First-principles data

Within r2SCAN+U, Sr$_3$CoO$_5$ [P6$_3$mc] is found to have a ΔH$_f$ of -2.3 eV atom⁻¹.
LiRh3NbO8 [R-3m] was studied in r²SCAN, where its mass per unit volume equals 5.84 g/cm^3, its energy relative to the most stable decomposition products equals 150 meV atom⁻¹, its cohesive energy equals 5.11 eV atom⁻¹ and its electronic DOS g(E$_F$) equals 0.16 per eV per atom.
Within HSE, TiNbF8 [Cmmm] is found to have a ΔH$_f$ of -3.3 eV atom⁻¹.
Cs4TiS4 [P-43m] was studied in GGA-PBE, where its calculated band gap equals 2.6 eV.
Within r2SCAN with spin-orbit coupling, Na$_2$PtSe$_2$ [Cmc2$_1$] is found to have a VBM spin splitting (r2SCAN) of 13 meV, a r2SCAN Rashba coefficient α$_R$ at the valence band maximum of 0.15 eV Å, a single-axis spin fraction at the valence band edge in r²SCAN of 86 %, a r2SCAN overall share of valence-band-edge spins along a single axis of 84 % and a r²SCAN spin-splitting energy ΔE at the CBM of 16 meV.
scheelite-type NH$_4$ReO$_4$ was studied in G₀W₀@r2SCAN, before the exciton, where its calculated G0W0 band gap without excitonic effects equals 7.26 eV.
Within an optimally tuned hybrid (PBE-based, with a spin-orbit correction), RaSiO$_2$S [P2$_1$2$_1$2$_1$] is found to have a calculated energy difference ΔE$_g$ between the smallest direct and fundamental band gaps using the optimally tuned (OT) hybrid of 0.01 eV.
Na$_2$MnSe$_3$ [C2/m] was studied in r²SCAN, where its calculated band gap equals 0.6 eV.